Task: estimate the rev-vdW-DF2 result for triclinic LiNaPb2Br4Cl2 [P1, No. 1] (remark: doubtful: it includes the strain energy of another functional's geometry).
Answer: excess enthalpy over a mechanical mixture of R3 LiNaPb2Cl6 and R3 LiNaPb2Br6 6.080 meV atom⁻¹

Task: estimate the OFR2 result for CuInSn [P4/nmm].
Answer: near-Fermi-level density of states (DOS, window half-width ≈ 0.4 eV) 0.378 states/eV per atom

Q: What does DFT-LDA give for a neutral Bi vacancy (site 2 of 2) in BaBi4O6Br2 [I4/mmm] (26-atom cell)?
A: The near-Fermi-level density of states (DOS, window half-width ≈ 0.4 eV) is 0.128 states/eV per atom.

Q: What does DFT (PBEsol) give for the (010) surface of Ag2Cu2TeO6 [C2/m] (8.8 Å film) (remark: not the ground state)?
A: The specific surface energy is 0.80 J/m^2.

Q: What does PET-OMat-S (machine-learned potential) give for a neutral arsenic vacancy (VAs) (site 1 of 3) in rhombohedral GaAl6P4As3 [R3m, No. 160] (42-atom supercell, elemental reference states)?
A: The E_f is 3.43 eV.

Q: What does r2SCAN meta-GGA give for tetragonal Na4NpO5 [I4/m, No. 87] (remark: doubtful)?
A: The bulk modulus B_0 is 56 GPa.

Task: estimate the HSE06 hybrid DFT result for bismuth substituting for antimony (BiSb) in famatinite (Cu3SbS4) (1 of 4 replaced).
Answer: substitution energy 0.76 eV

Task: estimate the r2SCAN+rVV10 result for the (110) surface of Hf5MoFe4 [P4/mmm] (4.4 Å film) (remark: doubtful: it includes the strain energy of another functional's geometry).
Answer: specific surface energy 2.60 J/m^2

Task: estimate the r2SCAN+D3(BJ)-ATM+SOC result for a neutral gallium vacancy (VGa) (next to 4 Sb) in rhombohedral InGa3N2Sb2 [R3m, No. 160] (32-atom supercell, elemental reference states) (remark: doubtful: it includes the strain energy of another functional's geometry).
Answer: E_f -0.32 eV

Q: What does SevenNet-0 (machine-learned potential) give for copper substituting for palladium (CuPd) in monoclinic Sc2Pd2Ge [C2/c, No. 15] (1 of 12 replaced)?
A: The substitution energy is 0.98 eV.

Task: estimate the SOGGA result for triclinic ZrCu2Zn10 [P-1, No. 2].
Answer: near-Fermi-level density of states (DOS, window half-width ≈ 0.4 eV) 0.289 states/eV per atom

Q: What does mBEEF give for the orthorhombic YFeAl4 (001) surface [Pmma, No. 51] (6.7 Å slab)?
A: The near-Fermi-level density of states (DOS, window half-width ≈ 0.2 eV) is 0.745 states/eV per atom.

Q: What does DFT (PBEsol) give for orthorhombic calcium ruthenium trioxide (CaRuO3) [Cmcm, No. 63]?
A: The near-Fermi-level density of states (DOS, window half-width ≈ 0.4 eV) is 0.692 states/eV per atom.

Q: What does HSE06 hybrid DFT give for monoclinic Sc3As2Se [C2/c, No. 15]?
A: The near-Fermi-level density of states (DOS, window half-width ≈ 0.4 eV) is 0.262 states/eV per atom.

Q: What does r2SCAN meta-GGA give for Ba3SrCu4O6 [P1]?
A: The CBM effective mass is 0.88 mₑ.

Task: estimate the HSE06 hybrid DFT result for chalcopyrite copper gallium telluride.
Answer: median of the optical transition energies 4.331 eV

Task: estimate the r2SCAN meta-GGA result for the tetragonal BaGeAs2 (110) surface [I-42d, No. 122] (10.5 Å slab).
Answer: CBM depth below vacuum 3.05 eV

Q: What does r2SCAN meta-GGA give for a neutral Sc-on-Se antisite in Sc5Se4S [I4/m] (30-atom cell)?
A: The average outward relaxation of the first-neighbor shell around the defect is 0.002 Å and the maximum host-atom displacement is 0.450 Å.

Task: estimate the HSEsol result for the hexagonal Al3PAs2 (10-10) surface [P63mc, No. 186] (10.3 Å slab).
Answer: ionization potential 5.88 eV

Task: estimate the r2SCAN meta-GGA result for trigonal WTiC2 [P31m, No. 157].
Answer: V/N 11.3 Å^3/atom

Task: estimate the r2SCAN meta-GGA result for Ca substituting for Y (15-fold site) in Y5Si3 [P63/mcm] (10% Ca).
Answer: unit-cell edge length a 8.450 Å, unit-cell parameter c 6.474 Å, doped-site bond distance d_avg, averaged over the 15 nearest neighbours 3.532 Å and volume change per atom 1.026 %

Task: estimate the MS0 result for triclinic yttrium diselenide (YSe2) [P-1, No. 2].
Answer: V/N 26.9 Å^3/atom

Task: estimate the HSE12 result for the trigonal MgCd3Zn2S6 (10-10) surface [P31m, No. 157] (12.0 Å slab).
Answer: CBM depth below vacuum 3.55 eV

Task: estimate the DFT (PBEsol) result for the monoclinic Y2Hf2N3 (010) surface [C2/m, No. 12] (6.7 Å slab).
Answer: WF 3.04 eV